Calculated properties

clean W(110) surface, reaction [C5H4N]* + Hf(NMe2)4 → NMe2* + [C5H4N]Hf(NMe2)3* (Hf(NMe2)4 = tetrakis(dimethylamido)hafnium) at a full inhibitor layer of pyridine (bound by pyridine → C5H4N* + ½ H2; 4.7 per nm²), 1.48 nm² cell by optB88-vdW//r2SCAN+rVV10 (remark: not checked against measurements; from a constrained structure, not a true saddle) → transition-state energy relative to the separated reactants 4.04 eV, transition-state energy relative to the adsorbed state 4.88 eV
a-SiO$_{2}$ (4.1 OH/nm²), reaction O-[C6H15Si]* + MoCl5 → O-MoCl4* + [C6H15Si]Cl at a full inhibitor layer of butyl(dimethylamino)dimethylsilane (bound by SiMe2(nBu)(NMe2) + H* → SiC6H15* + C2H7N; 2.1 per nm²), 1.45 nm² cell, gas at 10 Pa by transition-state theory on r2SCAN+rVV10 (remark: not checked against measurements; an unconfirmed saddle; one patch of a glass that a learned potential made; the separated products may be too high; the slab has a lower form; with estimated vibrations) → lg(r$_{net}$ / s⁻¹) per site, competing pathways excluded, T = 250 °C -17.1, lg(r$_{net}$ / s⁻¹) per site, competing pathways excluded, T = 400 °C -13.4, lg(r$_{net}$ / s⁻¹) per site, competing pathways excluded, T = 550 °C -11.1